First-principles data

Fe$_2$GaC (C2/m, #12) / DFT-PBEsol (remark: not the ground state; doubtful: it relaxed to a cell whose proportions differ from the given one's by over 8%) / elastic constant C$_{12}$ 150.1 GPa / elastic constant C$_{13}$ 167.8 GPa / elastic constant C$_{33}$ 281.6 GPa / elastic constant C$_{44}$ 57.64 GPa / largest single-site spin moment (m$_{max}$) 0.854 Bohr magnetons / ν$_{VRH}$ 0.367
AgGa2Ge (P4/mmm) / DFT-PBEsol / bulk modulus B$_0$ 77 GPa
TaNb5S6 (P-31m), +2% biaxial strain in the (0001) plane / DFT-PBEsol / frequency of the lowest Γ-point optical mode (negative values denote imaginary frequencies) 98.44 cm^-1
LuLaC$_2$ (R$\bar{3}$m, #166) / SevenNet-l3i5 (machine-learned potential) / frequency of the lowest Γ-point optical mode (negative values denote imaginary frequencies) 99.76 cm^-1
Zn$_2$SbTe (Amm2, #38), on the lattice of Cu2SbTe / DFT-PBEsol / DOS within ~0.2 eV of E$_F$ 0.383 states/eV per atom / average electron speed at the Fermi level 7.288 10⁵ m/s / directionally averaged bare plasma frequency 5.880 eV / ρ$_{0λ}$ averaged over transport directions 13.94 10⁻¹⁶ Ω m²
NbVAl$_6$ (P4/mmm, #123) / r2SCAN+SOC / DOS within ~0.2 eV of E$_F$ 0.171 states/eV per atom
Sc$_4$AsSb$_2$Bi (P2/m, #10), -2.4% biaxial strain in the (001) plane / DFT-PBEsol / calculated VBM–CBM gap 0.00 eV
CdIrZn$_2$ (I$\bar{4}$m2, #119) / DFT (LDA) / calculated VBM–CBM gap 0.00 eV